* HfZrS2Se2 (P21/m), sheet, 1 layer: r2SCAN+D3(BJ) heat of formation -1.64 eV per atom
* tetragonal AuY3Zn2 (P4/mmm, #123): OFR2 density of states within about 0.4 eV of the Fermi energy 0.710 states/eV per atom
* tetragonal Cr3V (P4/mmm, #123), Mo_V, substitution level 1/8: HSE06 hybrid DFT ΔE_sub 0.51 eV
* monoclinic Br4Cl2IrK2 (C2/m, #12), (001) facet, 11.7 Å thick: DFT (PBEsol) total magnetic moment per atom 0.11 μB per atom
* 3R-CuO2Y, Li_Cu, substitution level 1/13: DFT (PBEsol) ΔE_sub -2.04 eV
* rhombohedral bismuth triselenide: GW (G0W0@r2SCAN) theoretical largest eigenvalue gap in the neighborhood of the Fermi level 0.601 eV, theoretical energy of the lowest unoccupied state relative to the highest occupied state 0.601 eV [observed: band gap 0.27 eV (tetradymite, 298 K)]
* Pt3S2Se6V, 2D slab: r2SCAN+D3(BJ) E_vac − E_CBM 5.09 eV
* tetragonal Rh4SbZn3 (I4/mmm, #139), (100) facet, 4.3 Å thick: DFT-LDA (remark: doubtful: it includes the strain energy of another functional's geometry) surface energy per unit area 2.10 J m-2
* Ta3Si5C8 (Pm), neutral Ta vacancy (site 2 of 3), 32-atom cell: DFT-LDA density of states within about 0.4 eV of the Fermi energy 0.213 states/eV per atom
* orthorhombic Ga2GePd8 (Immm, #71): r2SCAN+SOC density of states within about 0.4 eV of the Fermi energy 0.404 states/eV per atom
* monoclinic Ge4LaRh2Y (C2/m, #12), Ge_i×, cell size N_atoms = 32: BEEF-vdW density of states within about 0.4 eV of the Fermi energy 0.367 states/eV per atom
* chalcopyrite AGS, Mo_Ga, substitution level 1/10: GW (G0W0@r2SCAN) (remark: doubtful) theoretical largest eigenvalue gap in the neighborhood of the Fermi level 1.153 eV [observed: undoped AgGaS2 (I-42d): band gap 2.73 eV]
* tetragonal Li2SnF6 (lithium hexafluorostannate) (P4_2/mnm, #136), (001) facet, 4.6 Å thick: HSE06 hybrid DFT theoretical energy gap 8.01 eV
* double perovskite Cs2NaFeCl6 (Fm-3m), neutral Cs interstitial, 30-atom cell, from the pure elements: r2SCAN+rVV10 (remark: doubtful: it includes the strain energy of another functional's geometry) formation enthalpy -0.65 eV
* monoclinic NiPt3Ta (C2/c, #15): HSE06 hybrid DFT (remark: doubtful: it includes the strain energy of another functional's geometry) heat of formation -0.61 eV per atom
* monoclinic ordered BiSbAs1.5P0.5 (Cm, #8): r2SCAN meta-GGA ΔH_mix relative to BiSbAs2 (Pm) and BiSbP2 (Pm) 5.050 meV/atom
* tetragonal AuTe4Y5 (I4/m, #87), (001) facet, 6.1 Å thick: DFT (PBEsol) (remark: doubtful) density of states within about 0.2 eV of the Fermi energy 0.722 states/eV per atom
* trigonal CSi5 (P-3m1, #164), V_C×, 36-atom cell, Si-rich growth conditions: DFT (PBEsol) formation enthalpy 0.76 eV
* monoclinic ordered In0.4Al0.6P0.4As0.6 (Cm, #8), V_P× (next to 2 Al and 2 In), relative to the pure elements, supercell of 30 atoms: mBEEF (remark: doubtful: it includes the strain energy of another functional's geometry) formation enthalpy 3.62 eV
* tetragonal Cr5MnSi2 (P-4m2, #115), Si_Cr× (site 2 of 2), cell size N_atoms = 32: r2SCAN meta-GGA mean outward NN displacement Δr around the defect 0.005 Å, maximum atomic displacement in the host lattice 0.024 Å
* trigonal Ag2IrY3 (P-3m1, #164), (10-10) facet, 12.8 Å thick: vdW-DF3-opt2 theoretical energy gap 0.00 eV
* monoclinic Ag4Cu3 (C2/m, #12), (001) facet, 22.6 Å thick: r2SCAN meta-GGA mean nearest-neighbour distance 2.587 Å, extent of the slab's atomic coordinates along the surface normal 21.11 Å, minimum interatomic distance 2.475 Å
* triclinic As2CuMn2O8 (P-1, #2), (001) facet, 12.3 Å thick: PET-OMat-S (machine-learned potential) surface energy per unit area 0.33 J m-2
* triclinic H4MgNa2O10Se2 (P-1, #2), Pb_Na, substitution level 1/4: DFT-LDA net spin magnetisation per cell 1 μ_B, largest local spin magnetic moment μ_spin 0.389 μ_B